Computed values

With rev-vdW-DF2, we obtain for Ag3Pd2Sn [C2] a formation energy per atom of -0.09 eV atom⁻¹.